{"formula": "LaY4Au5", "sg": "P4/mmm", "case": "(110) surface, 5.0 Å film", "xc": "r2SCAN", "work function φ [eV]": 3.2}
{"formula": "(11-20) C2 P1 Sn1 Ta4 surface", "sg": "P-6m2", "case": "t_film = 8.1 Å", "xc": "WC", "remark": "doubtful: it includes the strain energy of another functional's geometry", "specific surface energy [J m⁻²]": 2.7}
{"formula": "In6Ga2Te3Se5", "sg": "P3m1", "case": "neutral Se vacancy (site 4 of 5), 48-atom cell, from the pure elements", "xc": "HSE06+D3(BJ)", "remark": "doubtful: it includes the strain energy of another functional's geometry", "E_form [eV]": 3.2}
{"formula": "O6 Re1 Sr2 Zn1", "sg": "I4/m", "xc": "PBEsol", "magnetic moment per atom [Bohr magnetons per atom]": 0.1}